AlYN2 (R-3m), (11-20) face, 9.6 Å film / BLYP / E_vac − E_VBM 3.07 eV